We ran HSE06 on Co on Si's site in Si2CN4 (Aea2) and found that its d<sub>min</sub>(Co–N), q = +1 is 1.81 Å, its off-centre displacement of the Co atom at charge +1 is 0.06 Å, its d<sub>min</sub>(Co–N), q = 0 is 1.82 Å, its off-centre displacement of the Co atom at charge 0 is 0.08 Å, its d<sub>min</sub>(Co–N), q = -1 is 1.85 Å and its off-centre displacement of the Co atom at charge -1 is 0.15 Å.